Ca2BiScO6 (P21/c) was studied in G0W0@r²SCAN (with r²SCAN's spin-orbit coupling added), where its theoretical least direct gap by G0W0 with spin-orbit coupling equals 4.43 eV and its theoretical excess of the least direct gap over the band gap by G0W0 with spin-orbit coupling equals 0.11 eV.
tetragonal Ga₂GeP₄Zn (No. 121) was studied in G0W0@r²SCAN (with r²SCAN's spin-orbit coupling added), where its theoretical least direct gap by G0W0 with spin-orbit coupling equals 2.24 eV and its theoretical excess of the least direct gap over the band gap by G0W0 with spin-orbit coupling equals 0.09 eV.